Computed values

| compound | symmetry | functional | remark | E_form [eV/atom] |
|---|---|---|---|---|
| Co6NiTa2Sn2 | P3m1 | r2SCAN meta-GGA | - | 0.2 |
| PbHgSTe | I-4m2 | r2SCAN meta-GGA | - | -0.2 |
| CaScCu2Ge2 | P-3m1 | r2SCAN-L | doubtful: it includes the strain energy of another functional's geometry | -0.6 |
| Sn4Te3SeH4I4 | R3m | r2SCAN+rVV10 | - | 0.0 |